Task: estimate the revTPSS result for Al2O3 (C2/m) (on the lattice of Ga2O3).
Answer: computed direct band gap 3.997 eV
Experiment gives unstrained Al2O3 (α (sapphire), R-3c) a band gap of 8.8 eV.

Q: What does WC give for KNaO₄Os (I-4, tetragonal)?
A: The computed direct band gap is 1.338 eV.

Task: estimate the DFT-HSE06 result for MgZnSe2 (P-4m2).
Answer: computed direct band gap 2.923 eV

Task: estimate the DFT-HSE06 result for N₂SeZr₂ (P6₃/mmc, hexagonal) ((0001)-plane biaxial strain: +1%, cell clamped out of plane).
Answer: computed direct band gap 2.417 eV, strain energy per atom 3.738 meV/atom and average of the two in-plane principal stresses (tension taken as positive) 3.859 GPa

Q: What does DD-PBE0 give for Ga₂SSe₂ (Imm2, orthorhombic)?
A: The computed direct band gap is 2.489 eV.

Q: What does DFT-HSE06 give for InAl3BiAs3 (Pm)?
A: The computed direct band gap is 0.814 eV, the harmonic mean of the directional hole effective masses is 0.176 m0, the arithmetic mean of the Voigt and Reuss shear moduli is 34.39 GPa, the Young's modulus (Voigt–Reuss–Hill average) is 87.06 GPa, the Poisson's ratio from the Hill-averaged bulk and shear moduli is 0.266 and the longitudinal wave speed c_L in a polycrystal is 4.658 km s⁻¹.

Q: What does DFT-HSE06 give for CdILiTe (R3m, rhombohedral)?
A: The computed direct band gap is 2.264 eV.

Q: What does DD-RSH-CAM give for I₆Li₂Te (P-31m, trigonal)?
A: The computed direct band gap is 2.989 eV.

Task: estimate the N12-SX result for Na2AuAs (Cmcm).
Answer: computed direct band gap 0.690 eV

Q: What does DFT-r2SCAN give for Cd₆S₅Se (P3m1, trigonal)?
A: The computed direct band gap is 1.210 eV.

Q: What does HSE06+D3(BJ) give for stibnite (S₃Sb₂) (Pnma, orthorhombic)?
A: The computed direct band gap is 1.680 eV.
In the lab, S3Sb2 (Pnma) shows a smallest direct gap of 1.72 eV (single crystal, optical absorption).

Task: estimate the DFT-HSE06 result for ordered Cd₀.₂Zn₀.₈S₀.₂Se₀.₈ (I-4m2, tetragonal).
Answer: computed direct band gap 2.211 eV